Simulation summary

| formula | case | functional | remark | activation energy relative to the separately adsorbed reactants [eV] |
|---|---|---|---|---|
| the reaction Al(CH3)3Cl* + Rh(PF3)2* → Rh(CH3)(PF3)2* + Al(CH3)2Cl* on Rh(100) | - | RPBE//rev-vdW-DF2 | a ligand is bound by another atom than usual; only an estimate, as no saddle converged | 0.84 |
| reaction Ru(acac)3* + H* → Ru(acac)2* + Hacac* on Al-terminated RuAl(100) precovered with 11.2 H per nm² | 1.61 nm² cell, Hacac: acetylacetone (enol), acac: acetylacetonate | optB88-vdW//rev-vdW-DF2 | the same calculation in rev-vdW-DF2 missed its lab check on clean surfaces' barriers; the barrier may be far too high, as the path may not begin at the reactant's lowest pose; a lower path, on which other bonds change too, may exist; only an estimate, as no saddle converged | 2.67 |
| reaction MoO2Br2* + Si* → MoO2Br* + SiBr* on Si-terminated Mo3Si(110) precovered with 11.8 O per nm² | periodic surface cell of 1.35 square nanometres | optB88-vdW//rev-vdW-DF2 | the same calculation in rev-vdW-DF2 missed its lab check on clean surfaces' barriers; the surface itself rearranges; the layer rearranges into a higher form than its reference, and a lower one may exist; the layer has a lower arrangement that the search missed; the barrier may be too low, as DFT didn't follow the whole path; DFT didn't follow the whole path | 1.70 |
| NiCl2* + Si(CH3)3* → NiCl* + SiCl(CH3)3* on Ni(111) | - | optB88-vdW//rev-vdW-DF2 | the same calculation in rev-vdW-DF2 missed its lab check; only an estimate, as no saddle converged | 1.52 |
| reaction Zr(N(CH3)2)* + H* → Zr* + HN(CH3)2* on Al-terminated D023-ZrAl3(110) | - | rev-vdW-DF2 | this method missed its lab check | 2.08 |
| step RuCl4* + Si* → RuCl3* + SiCl* on Ru(0001) with a preadsorbed Si coverage of 11.8 nm⁻² | periodic surface cell of 1.02 square nanometres | RPBE//rev-vdW-DF2 | it may split as it lands; the layer has a lower arrangement that the search missed; the barrier may be too high, as the path starts above the reactants' lowest state; the surface itself rearranges; a lower path, on which other bonds change too, may exist; only an estimate, as no saddle converged | 1.45 |
| reaction Cu(hfac)(cod)* + O* → Cu(cod)* + CF3C(O)2CHC(CF3)O* on Cu(111) | cod: 1,5-cyclooctadiene, hfac: hexafluoroacetylacetonate | r2SCAN+rVV10//rev-vdW-DF2 | the same calculation in rev-vdW-DF2 missed its lab check; the saddle is only one stage's, and another may be higher; a lower minimum lies just before the saddle; DFT didn't follow the whole path; the top lies below the separated reactants or products | -0.27 |
| AlH(CH3)2Cl_ads + Cu_ads → AlH(CH3)Cl_ads + Cu(CH3)_ads on the η2-CuAl(001) surface (axes b < c < a) terminated by both Al and Cu | - | RPBE//rev-vdW-DF2 | the saddle is only one stage's, and another may be higher; DFT didn't follow the whole path | 0.85 |